DFT results

The sulfur–zirconium complex (S_O–Zr_Si) in α-quartz silicon dioxide in P3₂21, trigonal (charge +1, spin 1/2, about C1 symmetry, nucleus: O with 2 Si at 1.61 to 1.62 Å, 3.24 Å from the atom with the most spin) was studied in DD-PBE0 on HSE06 geometries, where its ¹⁷O A_iso equals -7.30 MHz, its axial component of the ¹⁷O hyperfine tensor, (A∥ − A_iso)/2 equals -1.86 MHz, its ¹⁷O quadrupolar coupling constant C_Q equals -5.48 MHz and its Voronoi atomic spin population ρ equals 0.015 electrons.

The sulfur–tantalum complex (S_O–Ta_Hf) in monoclinic hafnium dioxide (charge -1, spin 1, on the O site with 3 Hf at a mean 2.08 Å, about C1 symmetry, nucleus: O with 3 Hf at 2.12 to 2.24 Å and 1 Ta at 2.24 Å, 2.24 Å from the atom with the most spin) was studied in r²SCAN on HSE06 geometries (remark: in a test radical the isotropic part was over 25% off the all-electron value), where its ¹⁷O A_iso equals -2.10 MHz and its axial component of the ¹⁷O hyperfine tensor, (A∥ − A_iso)/2 equals -1.81 MHz.

Within DFT-HSE06, interstitial H next to interstitial H in cubic Y2O3 in Ia-3 (charge +1, spin 1/2, about C1 symmetry, nucleus: O with 4 Y at 2.26 to 2.33 Å and 1 H at 2.40 Å, 2.4 Å from the atom with the most spin) (remark: this charge is never the stable one) is found to have a ¹⁷O A_iso of -18.1 MHz, an axial component of the ¹⁷O hyperfine tensor, (A∥ − A_iso)/2 of -11.9 MHz, a ¹⁷O quadrupolar coupling constant C_Q of -1.27 MHz, an asymmetry of the EFG tensor of 0.44, a Voronoi atomic spin population ρ of 0.068 electrons and an atomic s spin population ρ_s (PAW sphere) of 0.003 electrons.

Within r²SCAN on HSE06 geometries, the hafnium–silicon complex (Hf_Al–Si_Al) in θ-aluminium oxide (charge +1, spin 1/2, on the Al site with 4 O at a mean 1.77 Å and the Al site with 6 O at a mean 1.93 Å, about Cs symmetry, nucleus: O with 1 Si at 1.63 Å and 2 Al at 1.97 Å, 3.4 Å from the atom with the most spin) (remark: this charge is never the stable one; in a test radical the isotropic part was over 25% off the all-electron value) is found to have a ¹⁷O A_iso of -29.4 MHz and an axial component of the ¹⁷O hyperfine tensor, (A∥ − A_iso)/2 of -2.39 MHz.

Cobalt substituting for lanthanum (Co_La) in hexagonal lanthanum(III) oxide in P3̄m1, trigonal (charge +2, spin 3, about Cs symmetry, nucleus: O with 1 Co at 1.79 Å and 3 La at 2.60 to 2.77 Å, 1.79 Å from the atom with the most spin, mean of 2 alike) was studied in DFT-HSE06 (remark: a lower, rearranged state exists), where its ¹⁷O A_iso equals -12.4 MHz, its axial component of the ¹⁷O hyperfine tensor, (A∥ − A_iso)/2 equals 2.13 MHz, its ¹⁷O quadrupolar coupling constant C_Q equals 2.40 MHz, its asymmetry of the EFG tensor equals 0.48, its Voronoi atomic spin population ρ equals 0.473 electrons and its atomic s spin population ρ_s (PAW sphere) equals 0.012 electrons.

Mg on Hf's site next to N on O's site in HfZrO4 in Pc (polar orthorhombic phase, Hf and Zr in alternate (001) planes, charge +2, spin 1/2, on the O site with 2 Hf and 1 Zr at a mean 2.11 Å, about C1 symmetry, nucleus: O with 2 Hf at 2.12 to 2.21 Å and 2 Zr at 2.13 to 2.29 Å, 2.56 Å from the atom with the most spin) was studied in DD-PBE0 on HSE06 geometries, where its ¹⁷O A_iso equals -5.56 MHz, its axial component of the ¹⁷O hyperfine tensor, (A∥ − A_iso)/2 equals -2.87 MHz, its ¹⁷O quadrupolar coupling constant C_Q equals -1.34 MHz and its Voronoi atomic spin population ρ equals 0.016 electrons.

Within DD-PBE0 on HSE06 geometries, Al on Zr's site next to Y on Zr's site in monoclinic ZrO2 in P21/c (charge -1, spin 1/2, about C1 symmetry, nucleus: O with 1 Al at 1.89 Å, 1 Zr at 2.17 Å and 1 Y at 2.57 Å, with the most spin) (remark: this charge is never the stable one) is found to have a ¹⁷O A_iso of -52.6 MHz, an axial component of the ¹⁷O hyperfine tensor, (A∥ − A_iso)/2 of -87.2 MHz, a ¹⁷O quadrupolar coupling constant C_Q of -9.35 MHz and a Voronoi atomic spin population ρ of 0.558 electrons.

The beryllium–germanium complex (Be_Ga–Ge_Ga) in β-gallia (charge +1, spin 1/2, on the Ga site with 4 O at a mean 1.84 Å and the Ga site with 4 O at a mean 1.84 Å, about C1 symmetry, nucleus: O with 1 Be at 1.90 Å and 2 Ga at 2.09 to 2.12 Å, with the most spin) was studied in DFT-HSE06, where its ¹⁷O A_iso equals -52.9 MHz, its axial component of the ¹⁷O hyperfine tensor, (A∥ − A_iso)/2 equals -133 MHz, its ¹⁷O quadrupolar coupling constant C_Q equals -14.2 MHz, its asymmetry of the EFG tensor equals 0.09, its Voronoi atomic spin population ρ equals 0.916 electrons and its atomic s spin population ρ_s (PAW sphere) equals 0.013 electrons.

The nitrogen–vacancy complex (N_O–v_O) in rutile germanium oxide (charge 0, spin 1/2, about C2v symmetry, nucleus: O with 3 Ge at 1.88 to 1.92 Å, 3.52 Å from the atom with the most spin, mean of 2 alike) was studied in DFT-HSE06 (remark: this charge is never the stable one), where its ¹⁷O A_iso equals -29.4 MHz, its axial component of the ¹⁷O hyperfine tensor, (A∥ − A_iso)/2 equals -2.67 MHz, its ¹⁷O quadrupolar coupling constant C_Q equals 8.56 MHz, its asymmetry of the EFG tensor equals 0.09, its Voronoi atomic spin population ρ equals 0.020 electrons and its atomic s spin population ρ_s (PAW sphere) equals 0.003 electrons.

Rhodium substituting for titanium (Rh_Ti) in rutile (titania) (charge +1, spin 1, about Cs symmetry, nucleus: O with 1 Rh at 1.82 Å and 2 Ti at 2.15 to 2.16 Å, 1.82 Å from the atom with the most spin) was studied in DFT-HSE06, where its ¹⁷O A_iso equals -16.0 MHz, its axial component of the ¹⁷O hyperfine tensor, (A∥ − A_iso)/2 equals -20.9 MHz, its ¹⁷O quadrupolar coupling constant C_Q equals -3.81 MHz, its asymmetry of the EFG tensor equals 0.57, its Voronoi atomic spin population ρ equals 0.420 electrons and its atomic s spin population ρ_s (PAW sphere) equals 0.007 electrons.

Within DFT-HSE06, the scandium–vacancy complex (Sc_Mg–v_Mg) in MgO (magnesia) in Fm3̄m, cubic (charge 0, spin 1/2, about Cs symmetry, nucleus: O with 5 Mg at 2.00 to 2.06 Å, 3.06 Å from the atom with the most spin) (remark: HSE06, which gave the structure, may spread the hole too far) is found to have a ¹⁷O A_iso of -3.47 MHz, an axial component of the ¹⁷O hyperfine tensor, (A∥ − A_iso)/2 of -6.02 MHz, a ¹⁷O quadrupolar coupling constant C_Q of 1.09 MHz, an asymmetry of the EFG tensor of 0.56, a Voronoi atomic spin population ρ of 0.034 electrons and an atomic s spin population ρ_s (PAW sphere) of 0.001 electrons.